Calculated properties

When FeCoPd$_{2}$B$_{4}$ in Pm is calculated with DFT-LDA, the Pd-site bond length averaged over the 7 nearest neighbours is 2.358 Å.